Calculated properties

r²SCAN ΔSCF on r²SCAN+rVV10 geometries gives a C atom (in C6H16NSi; bonded to H, N and 2 C; one of 2 alike) of reacted SiH3(NiPr2) (split into C6H16NSi (on O) and H (on Si)) on dried amorphous SiO₂ substrate with exposed, strained silicon sites and 1.4 × 10¹⁴ free OH groups per cm² (0.69 nm⁻² coverage) (remark: not checked against measurements; one small patch, and a learned potential made the glass; the surface is metastable, as it has a lower form; other products may be lower) a core-level C 1s binding-energy shift (relative to C bonded to H, N and 2 C in gaseous SiH3(NiPr2)) of -0.16 eV.
r²SCAN ΔSCF on r²SCAN+rVV10 geometries predicts that a C atom (in C9H21O3Ti; bonded to 3 H and C; one of 6 alike) of reacted Ti(OiPr)4 (split into C9H21O3Ti (on O and Zr) and C3H7O (on Zr)) on clean monoclinic ZrO₂(-111) slab (0.56 nm⁻² coverage) (remark: not checked against measurements; other products may be lower) has a core-level C 1s binding-energy shift (relative to C bonded to 3 H and C in gaseous Ti(OiPr)4) of -0.15 eV, an initial-state part of the C 1s shift (relative to C bonded to 3 H and C in gaseous Ti(OiPr)4) of 0.79 eV and a final-state (screening) part of the C 1s shift (relative to C bonded to 3 H and C in gaseous Ti(OiPr)4) of -0.94 eV.
r²SCAN ΔSCF on r²SCAN+rVV10 geometries predicts that a C atom (bonded to 2 H, O and C) of intact adsorbed EtOH on chlorinated rutile TiO2(110), with 2.6 terminal Cl and 2.6 bridging Cl per nm² (0.87 nm⁻² coverage) (remark: not checked against measurements) has a C 1s BE shift vs. the C bonded to C, O and 2 H in ethanol vapour of 0.23 eV, an initial-state part of the C 1s shift (relative to C bonded to 2 H, O and C in gaseous EtOH) of 1.86 eV and a final-state (screening) part of the C 1s shift (relative to C bonded to 2 H, O and C in gaseous EtOH) of -1.63 eV.
PBEsol ΔSCF on r²SCAN+rVV10 geometries predicts that a C atom (in C9H24N3Zr; bonded to 3 H and N; one of 3 alike) of the adsorbed product of the step O-H* + Zr(NEtMe)4 → O-Zr(NEtMe)3* + HNEtMe on hydroxylated α-Al₂O₃(0001) slab carrying 15.3 bridging OH groups per square nanometer of surface (0.73 nm⁻² coverage) (remark: not checked against measurements; the product may have lower forms) has a C 1s BE shift relative to the average over 4 C atoms with 3 H and one N neighbor in free Zr(NEtMe)4 molecules of -1.41 eV.